{"compound": "InAs (111)A with a WN (0001) overlayer", "method": "r2SCAN+rVV10", "shortest distance across [Å]": 2.50, "interface dipole [eV]": 1.16}